a superlattice of alternating (111) layers of perovskite SrTiO3 and CaHfO3 (1 and 1 cation planes in turn, stress-free, space group Pc, pseudocubic axes a ≤ b ≤ c) was studied in DFT (LDA) (remark: the same calculation in PBEsol on the r2SCAN+rVV10 structure missed its lab check), where its aa component of the electronic dielectric tensor equals 5.24, its optical dielectric constant along the b axis equals 5.26 and its cc component of the high-frequency dielectric tensor ε_∞ equals 5.26. Within transition-state theory on r2SCAN+rVV10, the reaction O-H* + PCl3 → O-PCl2* + HCl on amorphous SiO2 surface with an OH density of 4.1 nm⁻² (10 Pa gas pressure, 1.45 nm² cell) (remark: not checked against measurements; one patch of a glass that a learned potential made; the slab has a lower form) is found to have an Arrhenius-form activation energy for release of the gaseous product from the surface at 250 °C of 0.31 eV, a log10 of the pre-exponential of the product desorption step in s⁻¹ at 250 °C of 15.2 and a log10 k in s⁻¹ for the product desorption step at 250 °C of 12.2. Within HSE06-D3(BJ)//r2SCAN+rVV10 with a CCSD(T) cluster correction, the reaction GeH3SiH3(g) + H* → SiH3* + GeH4(g) (exchange with a surface group; the two bonds swap partners) at a surface Ge atom next to Ge on H-covered Si(001)-2×1 (2.36 nm² cell) (remark: not checked against measurements) is found to have a ΔE_ads of the pre-reaction complex (negative when bound) of -0.48 eV, a reaction energy with reactants and products at infinite separation of -0.38 eV, a ΔE (separated reactants → adsorbed products, before desorption) of -0.60 eV and a desorption energy of the gas-phase product of 0.22 eV. Within r2SCAN+rVV10, a free-standing (001) slab of tetragonal (P42/nmc) ZrO2 with 12 cation layers (orientation given in the axes of a 3.6 × 3.6 × 5.2 Å cell, both faces clean) (remark: the same calculation in HSE06 missed its lab check; the k-mesh can miss a band edge) is found to have an ionisation energy I from bulk E_v (mean of top and bottom faces) of 8.17 eV. Within rev-vdW-DF2 with spin-orbit coupling, a 5-layer stack of MoS2 in AbA BcB AbA BcB CbC stacking (stacking notation starts at the bottom, capitals mark anions) (remark: not checked against measurements) is found to have an E_VBM(Γ) − E_vac (top side) of -5.550 eV, a layer-projected weight of the valence band maximum (VBM) on layer 1 from the bottom of 6 %, a layer-projected weight of the valence band maximum (VBM) on layer 2 from the bottom of 28 %, a layer-projected weight of the valence band maximum (VBM) on layer 3 from the bottom of 35 %, a layer-projected weight of the valence band maximum (VBM) on layer 4 from the bottom of 26 % and a layer-projected weight of the valence band maximum (VBM) on layer 5 from the bottom of 6 %. A substitutional palladium impurity at the aluminum site (Pd_{Al}) in alpha-Al2O3 (1×10²⁰ cm⁻³ of defects in the +1 charge state, neglecting phonon-carrier scattering) was studied in HSE06 (partly with r2SCAN force constants) + T-matrix and Boltzmann transport (remark: the same calculation in r2SCAN missed its lab check on dopants that give free carriers; the defect's scattering is probably a little low), where its average phonon-defect scattering rate at 2 THz due to force-constant changes only equals 0.21 ns⁻¹, its average phonon-defect scattering rate at 3 THz due to force-constant changes only equals 1.1 ns⁻¹, its average phonon-defect scattering rate at 4 THz due to force-constant changes only equals 3.6 ns⁻¹, its average phonon-defect scattering rate at 6 THz due to force-constant changes only equals 17 ns⁻¹, its average phonon-defect scattering rate at 8 THz due to force-constant changes only equals 34 ns⁻¹ and its average phonon-defect scattering rate at 12 THz due to force-constant changes only equals 87 ns⁻¹. An O atom (bonded to 1 Ga and 3 Zn; 2.82 Å from the defect) at interstitial H (charge +1; as a hydroxyl; nearest metals Ga at 2.4 Å, Ga at 2.6 Å, Zn at 2.6 Å, Zn at 2.9 Å and Ga at 3.0 Å) in a-InGaZnO4 (low density, 5.53 g/cc) was studied in DFT-r2SCAN (remark: such values missed their lab check; a learned potential made the glass), where its ¹⁷O C_Q equals -2.76 MHz and its electric-field-gradient (EFG) asymmetry η equals 0.75. acetylacetone (enol) adsorbed on Si(100)-(2×1), with one F on each dimer atom (undissociated, 0.85 molecules/nm²) was studied in r2SCAN+rVV10, where its adsorbate charge state from Bader charge analysis (net charge, electron gain negative) equals 0.04 e and its shift in the local vacuum level above the surface upon adsorption equals -1.11 eV. the gas-phase dissociation SiH3(OCH2CF3)⁺ (in loosely held pieces) → SiH3 + OCH2CF3⁺ (rearranged) was studied in ωB97M-V//ωB97X-D3(BJ) (remark: not checked against measurements), where its reaction energy for dissociation at 0 K equals 2.20 eV. Within r2SCAN+rVV10, the ligand transfer Cl* + HCOOH → HCOO* + HCl, which hands HCOO to a top Hf atom (originally bonded to 4 O and 3 Cl) on chlorinated monoclinic HfO2(-111), with 9.2 Cl per nm² (1.31 nm² cell) (remark: includes the strain of a crowded layer) is found to have a Bader charge on the reacting Hf atom in the transition state of 2.68 e, a Bader charge on the reacting Cl atom in the transition state of -0.68 e and a Bader charge on the reacting H atom in the transition state of 0.58 e. Within transition-state theory on rev-vdW-DF2//r2SCAN+rVV10, the reaction Mo(MeCp)(CO)2(NO) → O* + C8H7MoNO2* (Mo(MeCp)(CO)2(NO) = dicarbonyl(methylcyclopentadienyl)(nitrosyl)molybdenum) at a full inhibitor layer of acetic acid (bound by AcOH → C2H3O* + O* + ½ H2; 3.9 per nm²) on clean (110) facet of Mo (10 Pa gas pressure, 1.54 nm² cell) (remark: not checked against measurements; from a constrained structure, not a true saddle; with estimated vibrations) is found to have a log10 k_r (reverse reaction, k_r in s⁻¹) at 250 °C of -9.9 and a log10 of the reactive sticking probability at 250 °C of 0.0. the electron-induced dipolar dissociation of gaseous W(CO)4(PF3) into W(CO)4⁺ and PF3⁻ was studied in ωB97M-V//ωB97X-D3(BJ) (remark: not checked against measurements; far from the other functionals), where its thermodynamic threshold (T = 0 K) equals 9.97 eV. the reaction cyclo[C(CH3)(NCH3)N(CH3)Si]* → SiN(C(CH3)(NCH3))(CH3)* on Ru(10-11) was studied in r2SCAN+rVV10//rev-vdW-DF2 (remark: not checked against measurements; a pose with a barely broken bond is lower), where its reaction energy E_rxn, non-interacting separate adsorbates equals -0.46 eV. Si-O bond cleavage in Si(OH)3-OH by HCl in aqueous solution (3 extra explicit H2O, [preassociated etchant] = 1 M, associative mechanism) was studied in B3LYP-D4/C-PCM (remark: this method missed its lab check), where its rise in G at 25 °C evaluated between the same two points as the ωB97M-V barrier equals 80.5 kJ mol⁻¹. Within RPBE//rev-vdW-DF2, Al(N(CH3)2)2Cl adsorbed on the Al/Rh-terminated RhAl(110) surface (remark: the same calculation in rev-vdW-DF2 missed its lab check on binding energies) is found to have an adsorption free energy in the harmonic approximation at 200 °C and 10 Pa of 0.46 eV, an adsorption free energy in the harmonic approximation at 300 °C and 10 Pa of 0.77 eV and an adsorption free energy in the harmonic approximation at 400 °C and 10 Pa of 1.09 eV. Within PBE0-D3(BJ)//ωB97X-D3(BJ), the gas-phase dissociation SiHMeCl2 → SiHMeCl + Cl (remark: not checked against measurements) is found to have a bond dissociation energy at 0 K of 4.73 eV.